First-principles data

Calculations on oxygen-vacancy–sulfur complex near the interface of an amorphous SiO$_{2}$ film on amorphous InGaZnO$_{4}$ (1.3 Å into the amorphous InGaZnO4 from interface 1) with TASK (remark: one site in one model; the glass itself may hold the carrier; includes a wider rearrangement of the stack; the same calculation in HSE06 missed its lab check) yield a Fermi level above the amorphous InGaZnO$_{4}$ VBM at which charge states +4 and +2 have equal formation energy of 0.68 eV and a Fermi level above the amorphous InGaZnO$_{4}$ VBM at which charge states +2 and 0 have equal formation energy of 0.80 eV.